Q: What does TASK give for Ga-on-Si substitutional defect near the amorphous SiO2/amorphous InGaZnO4 heterointerface (interface 1, depth 0.1 Å into a-SiO2, 4 oxygen neighbors) (remark: one site in one model; the same calculation in HSE06 missed its lab check)?
A: The transition level above valence band of amorphous InGaZnO4 (0/-1) is 0.13 eV.

Task: estimate the DFT-r2SCAN result for an O vacancy with 2 N in place of 2 O beside it near the interface of amorphous Al2O3 on amorphous InGaZnO4 (0.2 Å into the amorphous InGaZnO4 from interface 1) (remark: one site in one model; involves a charge at which two N have bonded as N2 or its anion; the defect moves or rebonds away from this site; includes a wider rearrangement of the stack; an unsure charge correction; its depth differs with its charge; the same calculation in HSE06 missed its lab check).
Answer: transition level above valence band of amorphous InGaZnO4 (+6/+5) 0.93 eV, transition level above valence band of amorphous InGaZnO4 (+5/+4) 0.95 eV and transition level above valence band of amorphous InGaZnO4 (+4/+3) 1.40 eV

Q: What does DFT-HSE06 give for Ge on Ga's site with added H near the interface of amorphous HfO2 on amorphous InGaZnO4 (2.9 Å into the amorphous InGaZnO4 from interface 1) (remark: one site in one model; a metastable level; the glass itself may hold the carrier; includes a wider rearrangement of the stack; this method missed its lab check)?
A: The transition level above valence band of amorphous InGaZnO4 (+1/0) is 2.46 eV.